Simulation summary

- SnCdGe2O7 [C2], -2% [100] uniaxial strain: LAK hole mass (harmonic mean over directions) 2.323 m_e
- ZnBa2TeO6 [Fm-3m], +2% (001) biaxial strain, out-of-plane dimension fixed: PBEsol (remark: doubtful) hole mass (harmonic mean over directions) 1.143 m_e
- ordered In0.25Al0.75N [P3m1]: r2SCAN hole mass (harmonic mean over directions) 0.744 m_e
- Ga2Cu3ScO6 [C2/m]: r2SCAN (remark: doubtful) hole mass (harmonic mean over directions) 3.571 m_e
- matlockite PbFCl: GLLB-SC hole mass (harmonic mean over directions) 1.058 m_e
- SiC [P-6m2], -1% uniaxial strain along [1-100]: GFN1-xTB (tight binding) (remark: doubtful) hole mass (harmonic mean over directions) 4.868 m_e; vs experiment: unstrained SiC (alpha, wurtzite, P63mc): hole mass 1 m_e (300 K)
- ordered MoS0.25Se1.75 [P3m1]: r²SCAN+D3(BJ) hole mass (harmonic mean over directions) 1.102 m_e
- Ge5SiP6, sheet: PBEsol hole mass (harmonic mean over directions) 0.407 m_e